{"formula": "Nd2O2Se", "sg": "P-3m1", "xc": "r2SCAN meta-GGA", "electrons' distance to the next band at their edge [eV]": 2.37, "holes' least distance to the next band, among the states near their edge [eV]": 0.00, "hole mass in the lightest direction [mₑ]": 0.64, "hole mass in the heaviest direction [mₑ]": 3.16, "distance from the holes' edge to the other spin's [eV]": 0.00, "holes' distance to the next band at their edge [eV]": 0.00}
{"formula": "Hf7Sn8NbF48", "sg": "I4/mmm", "xc": "r2SCAN0", "volume [Å³ per atom]": 20.9}
{"formula": "Bi3Cu4InW8O32", "sg": "P-1", "xc": "r2SCAN meta-GGA", "volume [Å³ per atom]": 13.0}
{"formula": "BiSe2 (2 0 -3) surface", "sg": "C2/m", "xc": "r2SCAN+rVV10", "remark": "may be polar", "surface energy [J/m²]": 0.51}
{"formula": "La3Ir2Ga3", "sg": "Cmcm", "xc": "r2SCAN meta-GGA", "density [g/cm³]": 9.10, "energy above competing phases [meV/atom]": 35, "cohesive energy [eV/atom]": 5.12, "states at Fermi level [per eV per atom]": 0.72}
{"formula": "TiNbAs", "sg": "Pnma", "case": "(101) surface", "xc": "r2SCAN meta-GGA", "surface energy [J/m²]": 1.80}
{"formula": "V4W5Mo2 (1 0 0) surface", "sg": "C2/m", "case": "slab: large", "xc": "the study of adsorption in BEEF-vdW (on RPBE's structures)", "spread of the adsorption energy of H2O over BEEF-vdW's ensemble [eV]": 0.21, "spread of the adsorption energy of NH3 over BEEF-vdW's ensemble [eV]": 0.18, "spread of the adsorption energy of H2O less that of NH3 over BEEF-vdW's ensemble [eV]": 0.04}
{"formula": "barite-type KClO4", "xc": "r2SCAN+rVV10", "shear modulus [GPa]": 12, "Young's modulus [GPa]": 30}
{"formula": "Y3Al4 (1 1 2) surface", "sg": "Immm", "xc": "r2SCAN meta-GGA", "work function [eV]": 3.50}
{"formula": "NdNi2Sb2", "sg": "I4/mmm", "case": "(105) surface, no spin", "xc": "r2SCAN meta-GGA", "surface energy [J/m²]": 0.63}
{"formula": "Hf2MoO6", "sg": "P2_1/c", "xc": "r2SCAN+rVV10", "volume [Å³ per atom]": 11.9}
{"formula": "CaSi2B2O8", "sg": "P-1", "measured": "CaSi2B2O8 (danburite, Pnma): density 3 g/cm³ (298 K)", "xc": "r2SCAN meta-GGA", "density [g/cm³]": 3.77, "energy above competing phases [meV/atom]": 161, "cohesive energy [eV/atom]": 6.37}
{"formula": "Ti4TaO8 (2 0 -1) surface", "sg": "C2/m", "xc": "r2SCAN+U+rVV10", "remark": "may be polar", "surface energy [J/m²]": 0.93}
{"formula": "FeGe", "sg": "Pnma", "xc": "r2SCAN meta-GGA", "shear modulus [GPa]": 70, "Young's modulus [GPa]": 179}
{"formula": "Ti4NbN4", "sg": "I4/m", "xc": "r2SCAN meta-GGA", "net moment [μB per atom]": 0.00}
{"formula": "ScRuSi", "sg": "P-62m", "xc": "DFT (PBEsol)", "net moment [μB per atom]": 0.00}
{"formula": "Ca4Fe9O17", "sg": "P1", "xc": "r2SCAN+U", "energy of formation [eV per atom]": -2.13}
{"formula": "Cd4ZnO5", "sg": "R3m", "xc": "HSE06 hybrid DFT", "volume [Å³ per atom]": 15.4}
{"formula": "La2Pd3Al2 (1 1 2) surface", "sg": "Cmcm", "xc": "r2SCAN meta-GGA", "work function [eV]": 3.44}
{"formula": "Y2ZrN3", "sg": "P-3m1", "xc": "r2SCAN meta-GGA", "volume [Å³ per atom]": 13.6}
{"formula": "Ba6Sc2Al4O15", "sg": "P2/c", "xc": "r2SCAN meta-GGA", "bulk modulus [GPa]": 107}
{"formula": "Ba2BiInO6", "sg": "Fm-3m", "xc": "r2SCAN meta-GGA", "density [g/cm³]": 7.61, "energy above competing phases [meV/atom]": -29, "cohesive energy [eV/atom]": 4.72}
{"formula": "SrRhPb", "sg": "C2/m", "xc": "r2SCAN meta-GGA", "bulk modulus [GPa]": 46}
{"formula": "CaZrAu2Ga2", "sg": "P-6m2", "xc": "r2SCAN meta-GGA", "density [g/cm³]": 9.09, "energy above competing phases [meV/atom]": -25, "cohesive energy [eV/atom]": 4.12, "states at Fermi level [per eV per atom]": 0.23}